Q: What does PBEsol on r²SCAN+rVV10 geometries give for a freestanding (110)-oriented rutile TiO₂ (P42/mnm) film 6 cation layers thick (unpassivated slab, 2×1 in-plane supercell, 2 Gd in place of Ti and 1 missing O per 38 Å², dopants in the second cation plane) (remark: not checked against measurements)?
A: The solution energy (taking up bixbyite Gd2O3 and giving off rutile TiO2) is 0.367 eV per Gd and the dopant-induced shift in the vacuum-level step ΔE_vac (dopant side minus far side) is 0.30 eV.